{"compound": "interstitial O near the Si(001)/HfSiO4 interface", "system": "0.8 Å into the Si from interface 2, the lower (001) face of Si against HfSiO4, bonded to 2 Si at charge 0, bonded to 1 Hf + 1 Si at charge -2", "method": "HSE06", "remark": "one site in one model; one charge is only metastable; its depth differs with its charge; this method missed its lab check", "(0/-1) charge transition level above the Si VBM [eV]": 2.53, "E_CBM(Si) − ε(0/-1) [eV]": -1.41, "thermodynamic charge-state transition energy (0/-1) measured from the valence band top of amorphous HfSiO4 [eV]": 5.86, "CTL (0/-1) depth below the a-HfSiO4 CBM [eV]": 0.04}
{"compound": "H-decorated Cu_Si near the (001) Si–SiO2 interface", "system": "Si side of interface 1, d = 3.6 Å", "method": "r²SCAN", "remark": "one site in one model; one charge is only metastable; not checked against measurements", "(-1/-2) charge transition level above the Si VBM [eV]": 0.91}
{"compound": "H-decorated B_Si near the (001) Si–HfO2 interface", "system": "interface 1 (HfO2 on the upper Si(001) face), 3.1 Å into the Si", "method": "HISS", "remark": "one site in one model; one charge is only metastable; the passivant doesn't stay bonded at the defect; the same calculation in HSE06 missed its lab check", "(-1/-2) charge transition level above the Si VBM [eV]": 1.91}
{"compound": "interstitial H near the Si(001)/Si2N2O interface", "system": "0.1 Å inside a-Si2N2O from interface 2, coordinated by 1 N (q = +1) or 1 Si (q = -1)", "method": "HSE06", "remark": "one site in one model; one charge is only metastable; its depth differs with its charge; this method missed its lab check", "(+1/0) charge transition level above the Si VBM [eV]": 1.48, "E_CBM(Si) − ε(+1/0) [eV]": -0.36, "thermodynamic charge-state transition energy (+1/0) measured from the valence band top of amorphous Si2N2O [eV]": 3.26, "CTL (+1/0) depth below the a-Si2N2O CBM [eV]": 1.75}
{"compound": "V_N–2H complex near the Si3N4/Si(001) interface", "system": "z = 0.3 Å into amorphous Si3N4, with z = 0 at interface 1", "method": "HSE06", "remark": "one site in one model; one charge is only metastable; the glass itself may hold the carrier; the passivant doesn't stay bonded at the defect; this method missed its lab check", "(+3/+1) charge transition level above the Si VBM [eV]": -0.58}